Simulation summary

r2SCAN+U run on yttrium aluminum tungsten oxide Y7AlW8O32 in Fmmm, orthorhombic finished: shear modulus = 74 GPa, Young's modulus = 197 GPa
r2SCAN run on SrHf2O5 in Amm2, (010) surface finished: surface energy γ = 0.96 J/m²
r2SCAN+U+rVV10 run on NiSiF6 in R-3, rhombohedral finished: D_calc = 4.00 g/cc, energy relative to the most stable decomposition products = -42 meV per atom
r2SCAN run on Al23Ge6MoO48 in Pm, monoclinic finished: E_f = -2.89 eV per atom
r2SCAN+D4 run on HAsO3 in P1, triclinic finished: V/N = 9.3 Å³/atom
r2SCAN run on Pr-Ir-Ag compound Pr2IrAg in P21/m, monoclinic, spin polarization neglected finished: D_calc = 9.50 g/cc, D(EF) = 0.707 per eV per atom
r2SCAN run on palladium thorium selenide PdThSe2 in P21/c, monoclinic finished: bulk modulus B0 = 81 GPa
r2SCAN run on Ru-Ir-Cu compound RuIrCu2 in P-3m1, trigonal finished: V/N = 13.0 Å³/atom
r2SCAN run on zinc hafnium nitride ZnHf6N3 in P21/m, monoclinic, (30-2)-oriented surface finished: surface energy γ = 1.86 J/m²
r2SCAN run on (20-1)-oriented Pt3AlGeSi surface in P21/c, monoclinic finished: surface energy γ = 1.46 J/m²
the study of adsorption in HSE06 (starting from r2SCAN's structures) run on silver scandium hafnium selenide AgScHfSe4 in Pm, monoclinic, (010)-oriented surface finished: adsorption energy E_ads of CO calculated with the HSE06 hybrid functional = -0.52 eV
r2SCAN+rVV10 run on thallium indium fluoride TlIn2F7 in Immm, orthorhombic, (101)-oriented surface finished: ionization potential (IP) = 8.13 eV
r2SCAN run on manganese iron chromium nitride Mn2FeCr5N8 in P4/mmm, tetragonal finished: V/N = 9.0 Å³/atom
r2SCAN run on (310)-oriented Na3La(O2)3 surface in P213, cubic finished: surface energy γ = 0.64 J/m²
r2SCAN run on tantalum niobium nitride TaNb2N3 in P-6, hexagonal finished: V/N = 11.4 Å³/atom
r2SCAN run on Na2Ba3Ca5B6N12 in P2/m finished: V/N = 14.7 Å³/atom
r2SCAN run on scandium beryllium silicide Sc2Be15Si2 in R-3m, rhombohedral finished: V/N = 9.9 Å³/atom
r2SCAN run on calcium indium oxide Ca3InO in Pm-3m, cubic finished: bulk modulus B0 = 54 GPa
r2SCAN run on Heusler Fe2TiSn in Fm-3m finished: bulk modulus B0 = 132 GPa
r2SCAN run on Cu3Au-type VPt3 finished: average surface energy of the equilibrium crystal shape = 2.05 J/m², relative area of the most exposed facet family in the Wulff construction = 61 %, Wulff shape flatness = 1, degree of elongation of the equilibrium particle shape = 1, sphericity of the equilibrium crystal shape = 0.93, energy of formation for a particle 5 nanometres in size = -0.279 eV per atom
PBEsol run on hafnium tantalum niobium carbide HfTaNbC3 in Imm2, orthorhombic finished: bulk modulus B0 = 305 GPa
r2SCAN run on InMo6Se2S6 in R-3, rhombohedral finished: shear modulus = 12 GPa, Young's modulus = 34 GPa
r2SCAN run on Ru8Al3Ge4Si3 in P4mm, tetragonal finished: energy relative to the most stable decomposition products = 35 meV per atom, D(EF) = 0.20 per eV per atom
r2SCAN run on beryllium tantalum nitride Be3TaN3 in P-6m2, hexagonal finished: E_f = -1.22 eV per atom
r2SCAN+U run on Ba3PdV4(PO4)8 in C2/m, monoclinic finished: largest atomic magnetic moment = 1.41 μB, magnetisation μ0M = 0.00 T, lowest energy among non-FM spin configurations, referenced to FM = -12 meV per magnetic atom
r2SCAN+rVV10 run on cesium gallium telluride CsGa3Te4 in P2/m, monoclinic finished: net magnetic moment μ = 0.00 Bohr magnetons per atom
r2SCAN+rVV10 run on Cd9Te7Se2 in P-4m2 finished: bulk modulus B0 = 42 GPa
r2SCANh run on In12Ga11Ge2P23 in P3m1, trigonal finished: V/N = 23.0 Å³/atom
r2SCAN run on strontium ytterbium oxide Sr3YbO4 in Pm-3m, cubic, (211)-oriented surface finished: surface energy γ = 1.10 J/m²
r2SCAN (on a learned potential's structures, which DFT didn't relax again where its forces were small, with any size correction from that potential's own relaxations) run on Mg3TeO6 in Ia-3, cubic, ion: O, by: vacancy, directions: 1 finished: activation energy for oxygen migration by the vacancy mechanism along the most favourable path = 1.36 eV
r2SCAN run on (110)-oriented Ti7Ta2O7N2 surface in Amm2, orthorhombic finished: surface energy γ = 2.01 J/m²
r2SCAN run on magnesium tungsten nitride MgWN2 in R3m, rhombohedral finished: D_calc = 10.02 g/cc, energy relative to the most stable decomposition products = 42 meV per atom, energy of cohesion = 5.85 eV per atom